Simulation summary

## Cd₃O₂Cl₂ (P2₁/c, #14)
r2SCAN+rVV10 results
formation energy: -1.36 eV per atom

## Ba₄VN₄(011) slab (P1̄, #2)
r2SCAN+rVV10 results
work function: 2.40 eV